Computed values

Within MACE-MPA-0 (machine-learned potential), Ca2RuAlO6 (Fm-3m, no. 225) (remark: not the ground state) is found to have a ΔHf of -2.42 eV/atom.